Formula, Symmetry, Case, Functional, Remark, Result
substitutional Cl on the Al site at the Σ7(321)[-111] symmetric tilt grain boundary in CsCl-type NiAl, -, 1.09 solute atoms per nm², r2SCAN, not checked against measurements, segregation energy from the same sort of site in bulk NiAl (negative if bound) (most stable site) -1.68 eV
orthorhombic iridium monosilicide, Pnma, "unsupported nanowire of diameter 0.44 nm with its axis along [100], made, modeled as a periodic Ir3Si3 cell of 6 atoms", r2SCAN, "this method missed its lab check on elements' work functions; partly reconstructed from the ideal cut; magnetic here, unlike the bulk, perhaps spuriously; counted from a Fermi level inside its gap", work function 4.53 eV
ZB indium(III) phosphide, -, "C_In, neutral defect with 1 unpaired electron, carbon relaxed off-center", HSE06, -, distance from C to P (the 3 nearest P among the neighbors of C and of its starting site) 1.86 Å; stretching force constant between C and P (the 3 nearest P among the neighbors of C and of its starting site) 8.9 eV/Å²; distance from C to P (the 4th nearest P among the neighbors of C and of its starting site) 3.13 Å; stretching force constant between C and P (the 4th nearest P among the neighbors of C and of its starting site) 0.1 eV/Å²
Ge–H bond-breaking reaction between the OH⁻ anion and the Ge model cluster GeH(GeH3)F-H with water as solvent, -, "extra explicit waters: 3, etchant: 1 M, mechanism: associative", ωB97M-V/SMD//B3LYP-D4, this method missed its lab check, "Gibbs energy of the reactant complex relative to the separated reactants (25 °C) 32.1 kJ/mol; Gibbs energy of the first intermediate relative to the separated reactants (adduct, 25 °C) -2.7 kJ/mol; Gibbs energy of the second intermediate relative to the separated reactants (with the bond broken and a new group on the center, 25 °C) 91.8 kJ/mol; Gibbs energy of the product complex relative to the separated reactants (25 °C) -24.8 kJ/mol"